Compound & Space group & Theory & Result \\
\hline
Sc$_4$SnCBi & Cmcm, No. 63 & r2SCAN & electrons per atom (filled shells, Sc 3d) 1.8; band centre from the Fermi level (filled shells, Sc 3d) -2.52 eV; electrons per atom (filled shells, Sn 5s) 1.5; band centre from the Fermi level (filled shells, Sn 5s) -7.88 eV; electrons per atom (filled shells, Sn 5p) 3.5; band centre from the Fermi level (filled shells, Sn 5p) -2.33 eV \\
Ti3Nb3GeSi2 & P-62m & r2SCAN & electrons per atom (filled shells, Ge 4p) 3.1; band centre from the Fermi level (filled shells, Ge 4p) -3.55 eV; electrons per atom (filled shells, Si 3p) 3.0; band centre from the Fermi level (filled shells, Si 3p) -3.56 eV \\
cobaltous perchlorate (Co(ClO$_4$)$_2$) & R-3, No. 148 & r2SCAN+rVV10 & bulk modulus 25 GPa \\
C$_{14}$H$_{12}$Co$_3$N$_2$O$_{12}$ & P-1, No. 2 & HSE06 & computed least direct gap 3.56 eV \\